Calculations on an O atom (neighbours Zn at 1.91 Å (which has 4 O), In at 2.06 Å (5 O), In at 2.19 Å (4 O); 3.68 Å from the defect) at an O vacancy holding one H (charge -1; as H on metal; the missing O was bonded to 3 In and 1 Zn; nearest metals In at 1.9 Å, Zn at 2.2 Å, In at 2.3 Å, In at 2.5 Å and Ga at 3.2 Å) in amorphous In-Ga-Zn oxide (In:Ga:Zn = 4:1:1) with LAK ΔSCF on r²SCAN geometries (remark: not checked against measurements; a learned potential made the glass; it may ionize in a larger cell; metals trap two of the electrons, and in HSE06 such forms are almost never as stable as charge +1; without the cell's charged background, about 0.2 eV higher per unit of positive charge) yield a core-level O 1s binding-energy shift (relative to its element's mean in the defect-free film) of -0.96 eV.
With HSE06 ΔSCF on r²SCAN+rVV10 geometries, we obtain for an O atom (in C6H18N3O3Zr; bonded to 2 O; accepting an H bond from O) of the adsorbed product of the step O-Zr(NMe2)3* + O3 → O-Zr(NMe2)2(NMeCH2-OOOH)* (earlier: Zr(NMe2)4 binds at O-H and loses NMe2 as HNMe2) on SiO2(101) (α-cristobalite, single SiOH: 4.9 nm⁻²) (surface coverage 0.61 nm⁻²) (remark: not checked against measurements; the product may have lower forms; less sure, as electrons probably drifted into a level that the hole pulls down) a core-level O 1s binding-energy shift (relative to O bonded to 2 O in gaseous O3) of -6.69 eV.
Calculations on an O atom (in a molecule with no bond to the surface; bonded to C and Ir; one of 6 alike) of intact adsorbed Ir(acac)3 on hydroxylated α-Al2O3(0001) surface with 15.3 bridging OH groups per nm² (surface coverage 0.73 nm⁻²) with HSE06 ΔSCF on r²SCAN+rVV10 geometries (remark: not checked against measurements) yield a core-level O 1s binding-energy shift (relative to O bonded to C and Ir in gaseous Ir(acac)3) of -0.43 eV.
Calculations on an O atom (bonded to 3 Hf at 2.01 to 2.17 Å; 3.9 Å from the defect's centre; 3.0 Å into the amorphous HfO2 from the interface) at an O vacancy with added 2 F (charge 0; 0.3 Å into the amorphous HfO2 from the interface) in a stack of a-HfO2/a-InGa3Zn2O8 stack with PBEsol ΔSCF on HSE06 geometries (remark: atoms' shifts narrowly missed their lab check; one small model of the interface) yield a core-level O 1s binding-energy shift (relative to the same atom without the defect) of -0.54 eV, an initial-state part of the O 1s shift (relative to the same atom without the defect) of -0.54 eV and a final-state (screening) part of the O 1s shift (relative to the same atom without the defect) of 0.00 eV.
With r²SCAN ΔSCF, we obtain for an O atom (neighbours Ga at 1.86 Å (which has 4 O), Ga at 1.90 Å (4 O), Zn at 2.08 Å (5 O); 2.82 Å from the defect) at an O vacancy holding one H (charge +1; as H on metal; the missing O was bonded to 2 Ga and 1 Zn; nearest metals Ga at 1.8 Å, Zn at 2.0 Å, Ga at 2.8 Å, Zn at 3.3 Å and Ga at 3.5 Å) in amorphous 1:3:2 indium-gallium-zinc oxide (remark: not checked against measurements; a learned potential made the glass; includes a lasting rearrangement of the glass; without the cell's charged background, about 0.2 eV higher per unit of positive charge) a core-level O 1s binding-energy shift (relative to its element's mean in the defect-free film) of 0.05 eV.
Calculations on an O atom (bonded to 1 Al at 1.78 Å, 1 Ga at 1.88 Å and 1 In at 2.23 Å; 2.0 Å from the defect's centre; 0.5 Å into the amorphous InGa3Zn2O8 from the interface) at an O vacancy (charge 0; 0.2 Å into the amorphous InGa3Zn2O8 from the interface) in a stack of a-Al2O3/a-InGa3Zn2O8 stack with r²SCAN ΔSCF on HSE06 geometries (remark: atoms' shifts narrowly missed their lab check; one small model of the interface) yield a core-level O 1s binding-energy shift (relative to the same atom without the defect) of -0.49 eV.
Calculations on an O atom (bonded to 3 Hf at 1.97 to 2.26 Å; 5.0 Å from the defect's centre; 2.0 Å into the monoclinic HfO2 from the interface) at a regular Si atom (as a self-trapping site) (charge -2; 1.4 Å into the amorphous SiO2 from the interface) in a stack of m-HfO2(001) on a-SiO2 with HSE06 ΔSCF (remark: atoms' shifts narrowly missed their lab check; one small model of the interface; atoms move off their sites) yield a core-level O 1s binding-energy shift (relative to the mean line inside the monoclinic HfO2 without the defect) of -1.28 eV.
With r²SCAN ΔSCF, we obtain for Ta on Hf's site next to a vacancy of Zr in HfZrO4 (Pc) (polar orthorhombic phase, Hf and Zr in alternate (001) planes, charge -3, atom: O with 1 Hf at 1.97 Å and 1 Zr at 1.97 Å, 2.2 Å from the defect) (remark: such values missed their lab check) a core-level O 1s binding-energy shift (relative to the same site in the perfect crystal) of -1.28 eV, a core-level O 1s binding-energy shift (relative to the mean over O's sites in the perfect crystal) of -1.50 eV, an initial-state part of the O 1s shift (relative to the same site in the perfect crystal) of -1.17 eV and a final-state (screening) part of the O 1s shift (relative to the same site in the perfect crystal) of -0.11 eV.
Calculations on an O atom (neighbours Zn at 1.92 Å (which has 4 O), Zn at 1.97 Å (4 O), Zn at 2.00 Å (4 O), In at 2.32 Å (6 O)) in amorphous 5:1:3 indium-gallium-zinc oxide (melt-quench model no. 5, without defects) with LAK ΔSCF on r²SCAN geometries (remark: not checked against measurements; a learned potential made the glass) yield a core-level O 1s binding-energy shift (relative to its element's mean in the defect-free film) of -0.08 eV.
Calculations on an O atom (neighbours In at 2.07 Å (which has 5 O), In at 2.10 Å (6 O), In at 2.10 Å (5 O)) in amorphous In-Ga-Zn oxide (In:Ga:Zn = 3:1:1) (defect-free, quenched sample 5) with HSE06 ΔSCF on r²SCAN geometries (remark: not checked against measurements; a learned potential made the glass) yield a core-level O 1s binding-energy shift (relative to its element's mean in the defect-free film) of -0.62 eV.
With HSE06 ΔSCF on r²SCAN geometries, we obtain for an O atom (neighbours In at 2.14 Å (which has 5 O), In at 2.15 Å (6 O), In at 2.21 Å (5 O), In at 2.38 Å (6 O); 2.42 Å from the defect) at an O vacancy (charge 0; the missing O was bonded to 4 In; nearest metals In at 2.0 Å, In at 2.2 Å, In at 2.5 Å, In at 2.5 Å and In at 3.4 Å) in glassy In2O3 (remark: not checked against measurements; a learned potential made the glass; it may ionize in a larger cell) a core-level O 1s binding-energy shift (relative to its element's mean in the defect-free film) of -0.33 eV.
With HSE06 ΔSCF on r²SCAN+rVV10 geometries, we obtain for an O atom (bonded to 2 Si of the surface) of reacted O2 (split into O (on Si) and O (on Ge and Si)) on clean, dimerized Si0.5Ge0.5(100) with p(2x2) dimer buckling (surface coverage 0.82 nm⁻²) (remark: not checked against measurements; one random arrangement of the alloy; other products may be lower) a core-level O 1s binding-energy shift (relative to O bonded to 2 H in gaseous H2O) of -4.21 eV.
With HSE06 ΔSCF, we obtain for an O atom (bonded to 3 Si at 1.73 to 1.84 Å; 4.6 Å from the defect's centre; 0.7 Å into the amorphous Si4O5N2 from the interface) at an O vacancy (charge +1; spin moment 1 μB; 4.7 Å into the amorphous Si4O5N2 from the interface) in a stack of Si(001)–Si4O5N2 interface (remark: atoms' shifts narrowly missed their lab check; one small model of the interface; the mean of any spin-split line; atoms move off their sites; a bond of the stack has broken) a core-level O 1s binding-energy shift (relative to the same atom without the defect) of 2.25 eV.
Calculations on an O atom (in C9H21O3Ti; bonded to C and Ti, and to Hf of the surface) of the adsorbed product of the step O-H* + Ti(OiPr)4 → O-Ti(OiPr)3* + iPrOH on hydroxylated monoclinic (-111) HfO2 with surface densities of 2.3 × 10¹⁴ cm⁻² terminal OH, 2.3 × 10¹⁴ cm⁻² bridging OH and 2.3 × 10¹⁴ cm⁻² H2O (surface coverage 0.76 nm⁻²) with PBEsol ΔSCF on r²SCAN+rVV10 geometries (remark: not checked against measurements; the product may have lower forms) yield a core-level O 1s binding-energy shift (relative to O bonded to C and Ti in gaseous Ti(OiPr)4) of -0.48 eV.
With LAK ΔSCF on r²SCAN geometries, we obtain for an O atom (neighbours Zn at 1.98 Å (which has 4 O), In at 2.22 Å (5 O), In at 2.27 Å (6 O), In at 2.29 Å (5 O); 2.83 Å from the defect) at interstitial H (charge -1; as H on metal; nearest metals In at 1.7 Å, In at 2.5 Å, In at 3.1 Å, In at 3.3 Å and In at 3.4 Å) in amorphous In-Zn oxide (In:Zn = 5:1) (remark: not checked against measurements; a learned potential made the glass; usually not the lowest form at this charge; includes a lasting rearrangement of the glass; without the cell's charged background, about 0.2 eV higher per unit of positive charge) a core-level O 1s binding-energy shift (relative to its element's mean in the defect-free film) of -0.02 eV.
Calculations on an O atom (neighbours Ga at 1.89 Å (which has 4 O), Zn at 1.92 Å (3 O), Zn at 2.15 Å (4 O), Zn at 2.25 Å (5 O)) in Ga-Zn-O in the amorphous phase (Ga:Zn at. ratio 1:5) (melt-quench model no. 3, without defects) with LAK ΔSCF on r²SCAN geometries (remark: not checked against measurements; a learned potential made the glass) yield a core-level O 1s binding-energy shift (relative to its element's mean in the defect-free film) of 0.59 eV.